DFT results

The band of the bend of OH bonded to Si (one mode per cell) at the reacting site after the step O-Hf(C5H5)(NMe2)(OH)* + H2O → O-Hf(C5H5)(OH)2* + HNMe2 (earlier: HfCp(NMe2)3 binds at O-H and loses NMe2 as HNMe2, then H2O replaces the grafted group's NMe2 with OH, releasing HNMe2) on low-cristobalite SiO2(101) (single-silanol coverage: 4.9 nm⁻²) (1.6 nm² supercell) was studied in PBEsol (remark: not checked against measurements; the product may have lower forms), where its infrared intensity per cell for polarization perpendicular to the surface equals 34 km/mol.